Simulation summary

formula & symmetry & case & method & calculated excitation energy of the lowest bright exciton (using the G0W0 quasiparticle gap) [eV] \\
\hline
wolframite-type ScTaO4 & P2/c & gap: G0W0 & the Bethe-Salpeter equation (on r2SCAN's bands, from G0W0's gap) & 5.59 \\